First-principles data

r2SCAN+D4 gives InGa3Te2Se2 (space group R3m, rhombohedral) ((0001) biaxial strain, ε∥ = +1%, ε⊥ = 0) an energy relative to the unstrained cell of 1.757 meV/atom and a mean in-plane stress, positive in tension of 0.958 GPa.
PET-MAD-S 1.6 (machine-learned potential) gives ordered Sr0.75Ca0.25Br2 (space group I4/mmm, tetragonal) (uniaxial [001] strain of +3%, laterally clamped) an energy relative to the unstrained cell of 6.052 meV/atom and a uniaxial stress, positive in tension of 1.928 GPa.
r²SCAN gives alpha-WSnO4 (+0.75% biaxial strain parallel to (100)) an energy relative to the unstrained cell of 0.871 meV/atom and a mean in-plane stress, positive in tension of 1.382 GPa.
r²SCAN predicts that AlGa3P2Sb2 (space group C2) (-2% biaxial strain in the (100) plane) has an energy relative to the unstrained cell of 7.241 meV/atom and a mean in-plane stress, positive in tension of -2.454 GPa.
r²SCAN predicts that Al3P2As (space group P3m1, trigonal) (under uniaxial strain of +1.5% in the [1-100] direction) has an energy relative to the unstrained cell of 1.942 meV/atom and a uniaxial stress, positive in tension of 1.964 GPa.
LDA predicts that Ag2HgGeSSe3 (space group Cm, monoclinic) (+1% biaxial strain parallel to (001)) has an energy relative to the unstrained cell of 0.680 meV/atom and a mean in-plane stress, positive in tension of 0.448 GPa.
GFN1-xTB (tight binding) predicts that TiMoS4 (titanium molybdenum sulfide) (space group R3m, rhombohedral) (under uniaxial strain of -0.8% in the [1-100] direction) (remark: doubtful: it relaxed to a cell whose proportions differ from the given one's by over 8%) has an energy relative to the unstrained cell of 0.401 meV/atom and a uniaxial stress, positive in tension of -0.979 GPa.
GGA-PBEsol predicts that Cd3Hg3Se2Te4 (space group Cm, monoclinic) (under uniaxial strain of +1.2% in the [010] direction) has an energy relative to the unstrained cell of 0.563 meV/atom and a uniaxial stress, positive in tension of 0.441 GPa.
OFR2 predicts that zinc-blende AlP (space group F-43m, cubic) (-0.5% biaxial strain parallel to (110)) has an energy relative to the unstrained cell of 0.654 meV/atom and a mean in-plane stress, positive in tension of -0.904 GPa.
r²SCAN predicts that Hf2ZrS6 (hafnium zirconium sulfide) (space group Cm, monoclinic) (under uniaxial strain of +2% in the [100] direction) has an energy relative to the unstrained cell of 2.659 meV/atom and a uniaxial stress, positive in tension of 1.900 GPa.
MACE-MPA-0 (machine-learned potential) gives BaLaCuO4 (barium lanthanum copper oxide) (space group I4mm, tetragonal) (+2% biaxial strain parallel to (001)) an energy relative to the unstrained cell of 4.071 meV/atom and a mean in-plane stress, positive in tension of 1.956 GPa.
PET-OMat-S (machine-learned potential) predicts that Sc2SiGeO7 (space group Cm, monoclinic) ((001) biaxial strain, ε∥ = -2.25%, ε⊥ = 0) has an energy relative to the unstrained cell of 12.18 meV/atom and a mean in-plane stress, positive in tension of -7.257 GPa.
LDA predicts that BeZnSTe (space group R3m, rhombohedral) (uniaxial [0001] strain of +1.6%, laterally clamped) has an energy relative to the unstrained cell of 2.302 meV/atom and a uniaxial stress, positive in tension of 2.338 GPa.
r²SCAN predicts that wurtzite GaAs (space group P63mc, hexagonal) ((11-20) biaxial strain, ε∥ = -1.5%, ε⊥ = 0) has an energy relative to the unstrained cell of 6.318 meV/atom and a mean in-plane stress, positive in tension of -2.919 GPa.
PET-OMAD-S+D3(BJ) (machine-learned potential) predicts that Al3PAs2 (space group P63mc, hexagonal) (under uniaxial strain of -1% in the [1-100] direction) has an energy relative to the unstrained cell of 0.653 meV/atom and a uniaxial stress, positive in tension of -0.998 GPa.
PET-OMAD-S (machine-learned potential) gives Hf2ScN (hafnium scandium nitride) (space group P63/mmc, hexagonal) (under uniaxial strain of +2.4% in the [11-20] direction) an energy relative to the unstrained cell of 5.727 meV/atom and a uniaxial stress, positive in tension of 4.358 GPa.
PET-OMAD-S (machine-learned potential) gives Mo2CoB2 (molybdenum cobalt boride) (space group Immm, orthorhombic) (+1% biaxial strain parallel to (001)) an energy relative to the unstrained cell of 3.217 meV/atom and a mean in-plane stress, positive in tension of 5.102 GPa.
r2SCAN+rVV10 gives CaGe3S4 (space group Pm, monoclinic) (-2.4% biaxial strain parallel to (010)) an energy relative to the unstrained cell of 6.340 meV/atom and a mean in-plane stress, positive in tension of -2.132 GPa.
BEEF-vdW predicts that Hg3SeTe2 (space group I-4m2, tetragonal) (uniaxial [100] strain of -2.25%, laterally clamped) has an energy relative to the unstrained cell of 2.921 meV/atom and a uniaxial stress, positive in tension of -1.173 GPa.
LDA predicts that MgCdZn2Se2S2 (space group C2, monoclinic) (-0.75% biaxial strain parallel to (001)) has an energy relative to the unstrained cell of 0.669 meV/atom and a mean in-plane stress, positive in tension of -0.630 GPa.
r²SCAN gives Mg7Se2Te5 (space group R3m, rhombohedral) ([11-20], [0001] shear strain component = +1.8%) an energy relative to the unstrained cell of 0.395 meV/atom and a shear stress of 0.223 GPa.
r2SCAN+D3(BJ) predicts that In3GaSe4 (space group R3m) (+1.5% biaxial strain in the (0001) plane) has an energy relative to the unstrained cell of 3.489 meV/atom and a mean in-plane stress, positive in tension of 1.289 GPa.
TPSS predicts that Ti2Pt2GeSi (space group P-4m2, tetragonal) (+2.4% biaxial strain parallel to (001)) has an energy relative to the unstrained cell of 8.962 meV/atom and a mean in-plane stress, positive in tension of 4.345 GPa.
r²SCAN gives CdBe7S5Se3 (space group P3m1, trigonal) ((0001) biaxial strain, ε∥ = +1.5%, ε⊥ = 0) an energy relative to the unstrained cell of 4.540 meV/atom and a mean in-plane stress, positive in tension of 2.813 GPa.
r²SCAN predicts that Mg2Zn3S3Te2 (space group R3m, rhombohedral) (uniaxial [1-100] strain of +2%, laterally clamped) has an energy relative to the unstrained cell of 2.811 meV/atom and a uniaxial stress, positive in tension of 1.818 GPa.
r²SCAN gives Li3TaSe2Te2 (space group Cmm2, orthorhombic) (under uniaxial strain of +1.5% in the [010] direction) an energy relative to the unstrained cell of 0.291 meV/atom and a uniaxial stress, positive in tension of 0.188 GPa.
r²SCAN gives antiferrodistortive SrTiO3 (uniaxial [100] strain of +2%, laterally clamped) an energy relative to the unstrained cell of 4.786 meV/atom and a uniaxial stress, positive in tension of 6.379 GPa.
rVV10 predicts that TeS2 (space group R-3m, rhombohedral) (-3% biaxial strain parallel to (0001)) has an energy relative to the unstrained cell of 15.44 meV/atom and a mean in-plane stress, positive in tension of -3.370 GPa.
BEEF-vdW gives CsCl-type RhIn (space group Pm-3m, cubic) (-3% biaxial strain parallel to (001)) (remark: doubtful) an energy relative to the unstrained cell of -1.946 meV/atom.
PET-OMat-S (machine-learned potential) gives TiRuFeGe (space group F-43m) (+3% uniaxial strain along [001], other dimensions held) an energy relative to the unstrained cell of 13.01 meV/atom and a uniaxial stress, positive in tension of 10.23 GPa.
PET-OMat-S (machine-learned potential) gives HgZnCdSe3 (mercury zinc cadmium selenide) (space group Cc, monoclinic) (under uniaxial strain of -1% in the [010] direction) an energy relative to the unstrained cell of 0.423 meV/atom and a uniaxial stress, positive in tension of -0.501 GPa.
PET-OMat-S (machine-learned potential) gives t-LaNbO4 (under uniaxial strain of +1.5% in the [001] direction) an energy relative to the unstrained cell of 1.169 meV/atom and a uniaxial stress, positive in tension of 1.703 GPa.